With DFT (r2SCAN), we obtain for Cs5Li3Al6TiF30 (Cm, no. 8) a density of 3.50 g/cm³, an energy above competing phases of 13 meV/atom and a cohesive energy of 4.97 eV/atom.
With r2SCAN+U, we obtain for Gd2MnCrO6 (P21/c, no. 14) a volume of 11.4 Å³ per atom.
Calculations on Al2WO6 (P42/mnm) (no spin) with r2SCAN+rVV10 yield a density of 6.44 g/cm³ and a cohesive energy of 6.57 eV/atom.
With DFT (r2SCAN), we obtain for Nb7S8 (P3m1, no. 156) a density of 5.93 g/cm³, an energy above competing phases of 54 meV/atom, a cohesive energy of 5.75 eV/atom and a states at Fermi level of 0.56 per eV per atom.
With r2SCAN+U, we obtain for CoGaNbO6 (C2, no. 5) (remark: the magnetic order is undecided) a magnetic moment of 0.11 μB per atom.
Calculations on Zr4IrSi4 (C2/m) (compare: mixture) with RPBE yield a volume in RPBE of 17.55 Å³ per atom and a formation energy in RPBE of -0.976 eV per atom.
Calculations on MgCO2NH (I4/m, no. 87) with a learned potential, on a structure that the potential relaxed and DFT didn't yield a volume by a learned potential, on a structure that it relaxed and DFT didn't of 15.51 Å³ per atom, a formation energy by a learned potential, on a structure that it relaxed and DFT didn't of -1.425 eV per atom and an energy above rivals by a learned potential, on a structure that it relaxed and DFT didn't of 150 meV per atom.
With r2SCAN+U+rVV10, we obtain for Cu2GeO4 (I41/a) a formation energy of -1.15 eV per atom.
Calculations on Sr2Mg3O5 (C2/m) with DFT (r2SCAN) yield a magnetic moment of 0.00 μB per atom.
With PBEsol+DMFT at 600 K with a fixed double counting, paramagnetic, we obtain for FeNiAl2 (P4/mmm, no. 123) (double counting: fixed, kelvin: 600) a paramagnet's gap by DMFT of 0.0 eV, a mass enhancement by DMFT of 1.40, an electronic heat capacity coefficient γ by DMFT, per formula unit of 5.4 mJ/(mol K²), a paramagnet's largest lasting local moment along one axis by DMFT of 0.30 μB and a largest instantaneous local moment along one axis by DMFT of 1.66 μB.
Calculations on Ca2Mn3F10 (R-3m, no. 166) with r2SCAN+U yield a volume of 12.3 Å³ per atom.
With r2SCAN+U, we obtain for TiV2O6 (C2/m, no. 12) a computed band gap of 0.54 eV.